Formula	Functional	Remark	n-type Schottky barrier [eV]	p-type Schottky barrier [eV]
orthorhombic YAlO3(110) contacted by fcc Au(111), coincidence cell 3	r2SCAN+rVV10 with HSE06 band edges	this method failed a lab check: a barrier's change between two metals on one substrate	4.02	3.34
1L-GeSe/Al(110) interface	r2SCAN+rVV10 with HSE06 band edges	the sheet didn't stay whole; this method failed a lab check: a barrier's change between two contacts, against spectra	0.797	1.07